Calculated properties

Compound & Space group & System & Theory & Volume [Å^3/atom] \\
\hline
NbReS2Te2 & P-6m2 & at 3 GPa & PBE+D3(BJ) & 20 \\
TaNbNi6 & Pmm2 & +0.75% biaxial strain in the (100) plane & GGA-PBE & 12 \\
As$_6$Ga$_8$PSb & Pmm2, no. 25 & - & GGA-PBEsol & 23 \\
Ni$_2$O$_4$PdPt & C2/m, no. 12 & +1.2% biaxial strain in the (100) plane & LDA & 10 \\